Within r²SCAN, the (11-20) surface of GeTe in R3m, #160 (polar rhombohedral structure, 16.8 Å slab, relaxed in the 1×1 cell, cut between atomic planes 2.09 Å apart, with Ge and Te outermost on both sides) (remark: may be a surface state) is found to have an E_vac − E_HOMO of 4.96 eV.
The (100) surface of TiO2 (titanium oxide) in P42/mnm, #136 (structure type: rutile, slab thickness: 18.4 Å, surface cell: 1×1 (relaxed), atomic plane spacing at cut: 0.50 Å, termination: O (both sides)) was studied in r²SCAN (remark: may be a surface state), where its E_vac − E_HOMO equals 7.82 eV.
Within r²SCAN, cleavage fracture along a (110) sheet of H_i defects in InP (indium phosphide) in F-43m, #216 (hydrogen at 8.11 atoms/nm² or 2 per planar primitive cell, neutral supercell, cleavage through a 2.09 Å gap between atomic planes exposing In and P on both sides, H on the relaxed post-cleave surface) (remark: may be a surface state) is found to have an ionization energy from the highest occupied level of the H-containing surface of 5.25 eV.
Within r²SCAN, the (110) surface of InSb (indium antimonide) in F-43m, #216 (optimized 1×1 slab, 18.5 Å thick, cut between layers with spacing d = 2.32 Å, In + Sb termination at both top and bottom) (remark: may be a surface state) is found to have an E_vac − E_HOMO of 4.73 eV.
Within r²SCAN, the (01-12) surface of Al2O3 (aluminum oxide) in R-3c, #167 (corundum structure, 17.4 Å thick slab, O-terminated on both sides, relaxed (1×1) surface cell, cleaved between atomic planes 1.35 Å apart) (remark: may be a surface state) is found to have an E_vac − E_HOMO of 6.56 eV.
Cleavage through a sheet of interstitial H in the (10-10) plane of AlN in P63mc (wurtzite structure, 1.62 H per nm² or 1 per 4 primitive cells of the plane, neutral cell, cut between atomic planes 1.79 Å apart, with Al and N outermost on both sides, with H on the relaxed surface after cleaving) was studied in r²SCAN (remark: may depend on the slab's thickness; may be a surface state), where its ionization energy from the highest occupied level of the H-containing surface equals 3.89 eV.
Within r²SCAN, decohesion at a (100) layer of germanium atoms substituting for silicon in Si in Fd-3m, #227 (Ge at the cleaved surface after relaxation, Ge areal density 1.69 nm⁻², i.e. 1 per 4 in-plane primitive cells, uncharged cell, interlayer spacing 1.36 Å at the cut) (remark: may be a surface state) is found to have an ionization energy from the highest occupied level of the Ge-containing surface of 5.17 eV.
Within r²SCAN, the (210) surface of MgO (magnesium oxide) in Fm-3m, #225 (15.9 Å slab, cut between atomic planes 0.94 Å apart, with Mg and O outermost on both sides, reconstructed in a cell of 4.20 × 9.38 Å) (remark: may be a surface state) is found to have an E_vac − E_HOMO of 5.53 eV.